With BLYP+D3, we obtain for ordered In0.375Al0.625Sb (#8) (remark: doubtful: it includes the strain energy of another functional's geometry) an E_form of -0.33 eV/atom. Calculations on HfPtSSe3 (#156) with PBE+D3(BJ) yield an E_form of -0.93 eV/atom.